Task: estimate the r2SCAN result for a Ga atom (with a share of the trapped electrons; neighbours O at 1.84, 1.90 and 1.93 Å; nearest metal Zn at 2.34 Å; 1.7 Å from the defect) at an O vacancy (charge 0; the missing O was bonded to 2 Ga and 3 Zn; nearest metals Zn at 1.7 Å, Ga at 1.7 Å, Ga at 2.3 Å, Zn at 2.4 Å and Zn at 2.5 Å) in InGaZnO4 (amorphous, low density, 5.53 g/cm³) (remark: a learned potential made the glass).
Answer: defect-induced increase in the s-electron population of the atom's sphere 0.07